Formula  System  Method  Remark  ΔEB(Hf 4f) relative to the same atom in the defect-free system [eV]  Initial-state contribution to the Hf 4f core-level shift relative to the same atom without the defect [eV]  Final-state relaxation contribution to the Hf 4f BE shift vs. the same atom with no defect [eV]
m-HfO₂(001) on a-SiO₂  Hf atom (bonded to 5 O at 2.02 to 2.44 Å and 1 Hf at 3.73 Å; 2.1 Å from the defect's centre; 1.5 Å into the monoclinic HfO2 from the interface) at an O vacancy (charge -2; 1.8 Å into the monoclinic HfO2 from the interface) in a stack  PBEsol ΔSCF on HSE06 geometries  atoms' shifts narrowly missed their lab check; one small model of the interface; a final state kept from drawing electrons into an empty level; the frozen core made Hf's shifts 21% too large in test molecules  -1.59  -0.76  -0.83